DFT (r2SCAN) run on monoclinic In2Si2TeS5 (Cm) (remark: doubtful: it includes the strain energy of another functional's geometry) finished: formation energy = -0.6 eV per atom